crystal & space group & method & result \\
\hline
ThRu3 & Pmma & DFT (r2SCAN) & mean surface energy of the equilibrium shape 1.42 J/m²; share of the equilibrium shape on its main form of face 49 %; flatness of the equilibrium shape 2.23; elongation of the equilibrium shape 1.01; sphericity of the equilibrium shape 0.82; formation energy of a 5 nm particle 0.069 eV per atom \\
B4Hf3Hg2 & P-3m1 & DFT (r2SCAN) & mean surface energy of the equilibrium shape 1.59 J/m²; share of the equilibrium shape on its main form of face 44 %; flatness of the equilibrium shape 1.96; elongation of the equilibrium shape 1; sphericity of the equilibrium shape 0.86; formation energy of a 5 nm particle -0.543 eV per atom \\
ordered CsSe1.5S0.5 & P2_1/c & r²SCAN+rVV10 & mean surface energy of the equilibrium shape 0.22 J/m²; share of the equilibrium shape on its main form of face 24 %; flatness of the equilibrium shape 1.13; elongation of the equilibrium shape 1.09; sphericity of the equilibrium shape 0.94; formation energy of a 5 nm particle -0.764 eV per atom \\
RhTe2 & Pa-3 & r²SCAN+rVV10 & mean surface energy of the equilibrium shape 0.73 J/m²; share of the equilibrium shape on its main form of face 53 %; flatness of the equilibrium shape 1; elongation of the equilibrium shape 1; sphericity of the equilibrium shape 0.93; formation energy of a 5 nm particle -0.323 eV per atom \\
NbRu2Zr & Fm-3m & DFT (r2SCAN) & mean surface energy of the equilibrium shape 1.97 J/m²; flatness of the equilibrium shape 1; elongation of the equilibrium shape 1; sphericity of the equilibrium shape 0.93; formation energy of a 5 nm particle -0.191 eV per atom \\
N5Nb4 & I4/m & DFT (r2SCAN) & mean surface energy of the equilibrium shape 1.40 J/m²; share of the equilibrium shape on its main form of face 64 %; flatness of the equilibrium shape 1.04; elongation of the equilibrium shape 1; sphericity of the equilibrium shape 0.82; formation energy of a 5 nm particle -1.089 eV per atom \\
Cu2KNaO4 & Pmmn & r²SCAN+U & mean surface energy of the equilibrium shape 0.33 J/m²; share of the equilibrium shape on its main form of face 76 %; flatness of the equilibrium shape 2.21; elongation of the equilibrium shape 3.31; sphericity of the equilibrium shape 0.64; formation energy of a 5 nm particle -1.066 eV per atom \\
TaTe2 & C2/m & rev-vdW-DF2 & mean surface energy of the equilibrium shape 0.45 J/m²; share of the equilibrium shape on its main form of face 40 %; flatness of the equilibrium shape 1.96; elongation of the equilibrium shape 1.08; sphericity of the equilibrium shape 0.85; formation energy of a 5 nm particle -0.231 eV per atom \\
Hf4SeSi5 & Cmcm & DFT (r2SCAN) & mean surface energy of the equilibrium shape 0.57 J/m²; share of the equilibrium shape on its main form of face 76 %; flatness of the equilibrium shape 6.14; elongation of the equilibrium shape 1.04; sphericity of the equilibrium shape 0.56; formation energy of a 5 nm particle -0.700 eV per atom \\
V7Si16 & F222 & DFT (r2SCAN) & mean surface energy of the equilibrium shape 1.21 J/m²; share of the equilibrium shape on its main form of face 55 %; flatness of the equilibrium shape 2.67; elongation of the equilibrium shape 1.02; sphericity of the equilibrium shape 0.78; formation energy of a 5 nm particle -0.203 eV per atom \\
KN16Si8TiW3 & P-6m2 & r²SCAN+rVV10 & mean surface energy of the equilibrium shape 0.88 J/m²; share of the equilibrium shape on its main form of face 76 %; flatness of the equilibrium shape 6.61; elongation of the equilibrium shape 1; sphericity of the equilibrium shape 0.55; formation energy of a 5 nm particle -1.067 eV per atom \\
CsF6KMg2 & Cmcm & r²SCAN+rVV10 & mean surface energy of the equilibrium shape 0.34 J/m²; share of the equilibrium shape on its main form of face 61 %; flatness of the equilibrium shape 3.04; elongation of the equilibrium shape 1.03; sphericity of the equilibrium shape 0.71; formation energy of a 5 nm particle -3.507 eV per atom \\
LaRu2Th & Pmmn & DFT (r2SCAN) & mean surface energy of the equilibrium shape 0.81 J/m²; share of the equilibrium shape on its main form of face 44 %; flatness of the equilibrium shape 1.73; elongation of the equilibrium shape 1.12; sphericity of the equilibrium shape 0.86; formation energy of a 5 nm particle -0.151 eV per atom \\